Simulation summary

formula; symmetry; case; functional; remark; result
AsNbSi; #129; relaxed using the r2SCAN functional; DFT-PBEsol; -; average Fermi velocity 4.19 ×10⁵ m/s
clean Ge(001)-2x1; -; reaction SiHCl3(g) → SiCl3* + H* (dissociative adsorption) at the two atoms of one dimer (bare Ge and bare Ge), 2.56 nm² supercell; r²SCAN+rVV10; not checked against measurements; "E_ads of the unreacted molecule (negative = bound) -0.48 eV; ΔE_rxn from the separated reactants to the product -1.76 eV"
4H-carborundum; -; Sn_C defect, 4H polytype, C(h) site, q = +1, 1 unpaired electron, no phonon-carrier scattering, directionally averaged; r²SCAN + T-matrix and Boltzmann transport; "this method missed its lab check on dopants that give free carriers; the defect's scattering is probably a little low; leaves out scattering by the defect's spin or reorientation; rough, as it's largely extrapolated to long waves; rough, as its electronic state depends on the k-points"; phononic thermal conductivity at 300 K with 1 × 10²¹ defects per cubic centimetre 39.2 W/(m·K)
SiO₂ on the polar planes of SiC (4H polytype); -; "Si atom (bonded to 1 O at 1.62 Å and 3 C at 1.89 to 1.90 Å; 0.7 Å into the 4H-SiC from the interface at the Si face (0001) of 4H-SiC) in a stack"; r²SCAN ΔSCF on HSE06 geometries; "atoms' shifts narrowly missed their lab check; one small model of the interface; the frozen core made Si's shifts 12% too large in test molecules"; core-level shift (CLS) of Si 2p from its mean binding energy at interior sites of the 4H-SiC 0.65 eV
clean Mo(110) surface; -; "reaction SiH2(NEt2)2 → C8H21N2Si* + H* (by C-H scission; SiH2(NEt2)2 = bis(diethylamino)silane) at a full inhibitor layer of butanethiol (bound by BuSH → C4H9S* + ½ H2; 5.9 per nm²), less one molecule per cell,, surface cell area 1.54 nm²"; r²SCAN+rVV10; an unconfirmed saddle; "C–H distance between the reacting atoms in the transition state 1.50 Å; H–Mo distance between the reacting atoms in the transition state 1.91 Å; C–Mo distance between the reacting atoms in the transition state 2.50 Å"
rutile-phase TiO₂ with 1 substitutional Sn on the Ti sublattice per 8-formula-unit supercell; -; stress-free, space group C2/m, the ideal rutile cell's axes a ≤ b; DFT-PBEsol; "the same calculation in r2SCAN+rVV10 missed its lab check; undoped rutile TiO2 comes out much too soft"; "wavenumber of the soft transverse optical phonon polarised along a 43 cm^-1; soft-mode wavenumber along b 43 cm^-1; c-axis soft-mode frequency 43 cm^-1; soft-mode share of the a-axis lattice permittivity 0.42; soft-mode dielectric strength normalised to the sum over all polar phonons (E ∥ b) 0.42; soft-mode dielectric strength normalised to the sum over all polar phonons (E ∥ c) 0.17"
Pca2_1 ZrO₂ (001) slab in vacuum (6 cation layers); -; polar axis along c, 1×2 cell, OH⁻ added to the positive face and H⁺ to the negative face, 1 of each per 53 Å² cell; r²SCAN+rVV10; not checked against measurements; "mean cation–O bond length for 2-coordinate O on the positively polarized surface 1.98 Å; average net atomic charge (Bader) of oxygen with 2 cation neighbors at the polarization's positive face -1.23 e; mean cation–O bond length for 3-coordinate O on the positively polarized surface 2.11 Å; average net atomic charge (Bader) of oxygen with 3 cation neighbors at the polarization's positive face -1.34 e; mean cation–O bond length for 4-coordinate O on the positively polarized surface 2.26 Å; average net atomic charge (Bader) of oxygen with 4 cation neighbors at the polarization's positive face -1.38 e"
c-boron nitride; -; Oᵢ defect, net charge -2 e; hybrid DFT (HSE06); -; onsite force constant Φii of the oxygen atom along any direction 46.8 eV/Å²
isolated system of one neutral silicon atom and one neutral palladium atom; -; lowest-energy electronic state found; scalar-relativistic r²SCAN; -; "energy of the next electron configuration found above the lowest at 1.4 Å separation 0.08 eV; energy of the next electron configuration found above the lowest at 1.5 Å separation 0.26 eV; energy of the next electron configuration found above the lowest at 1.6 Å separation 0.37 eV; energy of the next electron configuration found above the lowest at 1.8 Å separation 0.45 eV; energy of the next electron configuration found above the lowest at 2 Å separation 0.40 eV"
bare Ag(111) surface; -; ordered monolayer of the phosphonic acid C4H11O3P (R-PO(OH)2 → RPO3H* + ½ H2, R = butyl), molecules packed at 3.47 per nm², 1 to a cell; r²SCAN+rVV10 on rev-vdW-DF2 geometries; not checked against measurements; "reaction energy per molecule relative to the uncoated surface and gas-phase molecules (negative = favorable) -1.62 eV; WF of the uncoated surface 4.57 eV"
amorphous mixed oxide of indium, gallium and zinc in the atomic proportions 1:3:2; -; "O atom (bonded to 2 Ga and 2 Zn; 3.17 Å from the defect) at an O vacancy (charge 0; the missing O was bonded to 1 In, 1 Ga and 2 Zn; nearest metals Ga at 1.5 Å, Zn at 1.5 Å, Zn at 2.3 Å, In at 2.7 Å and Ga at 3.4 Å)"; DFT (r2SCAN); "such values missed their lab check; a learned potential made the glass; the sign means little, as η is near 1"; "C_Q(¹⁷O) -2.20 MHz; quadrupolar asymmetry parameter ηQ 0.99"
Si(111) slab whose topmost Si atoms each carry one H; -; reaction Si-H* + AlCl3 → Si-AlCl2* + HCl (ligand exchange on a hydrogen-ended surface), cell area 1.15 nm²; RPBE//r²SCAN+rVV10; not checked against measurements; "E_act (adsorbed reactants → TS) 1.61 eV; TS energy relative to isolated reactants 1.63 eV; reverse barrier from the adsorbed products 0.49 eV; overall barrier for reaction and desorption, taken as the largest uphill energy difference from any earlier to any later state 1.63 eV"
unsupported (101) nanosheet comprising 5 cationic layers of t-HfO₂ (P42/nmc); -; both surfaces with 2 × (2 F in place of one O) per 45 Å² cell each, indexed to a 3.6 Å × 3.6 Å × 5.2 Å cell; r²SCAN+rVV10; "not checked against measurements; it may have no barrier to the lower form; only metastable"; "average bond distance of surface fluorine coordinated by 1 cation 1.89 Å; average Bader charge of surface F bonded to 1 cation -0.66 e; average surface M–F_2c bond length 2.16 Å; average Bader charge on surface F atoms bonded to 2 cations -0.76 e; average surface M–F_3c bond length 2.33 Å; average Bader charge on surface F atoms bonded to 3 cations -0.77 e"
antipolar Pbca phase of Hf₀.₅Zr₀.₅O₂ with 6.25% Te substitution on the cation sublattice; -; zero external stress, random alloy modelled by one Hf₁₅Zr₁₅Te₂O₆₄ SQS; r²SCAN+rVV10; not checked against measurements; "pseudocubic short-axis length 5.031 Å; intermediate-length cell edge in the pseudocubic setting 5.086 Å; longest pseudocubic axis 5.256 Å"
gaseous ReO⁻; -; quintet, anion of: rhenium monoxide; ωB97X-D3(BJ); -; Re–O distance 1.742 Å
additional C atom in a-Ta₂N; -; in one cell, at the highest saddle of the easiest endless path, with nearby atoms Ta 2.01, Ta 2.02, Ta 2.21, Ta 2.25, Ta 2.51 Å away; DFT (r2SCAN); a learned potential made the glass; "C Bader charge -1.74 e; approximate partial volume of C 9.6 Å³; max. host atom displacement (Ta moves most) 0.42 Å"